[RPBE] PtAl₂ (platinum dialuminide) (space group Fm3̄m), rearranged defect that replaces one Al with C (remark: not checked against measurements): formation energy relative to that of off-center C on Al's site = -0.98 eV